We ran r2SCAN+U on CuZnW2O8 (P1) and found that its mean atomic volume is 11.0 A^3/atom.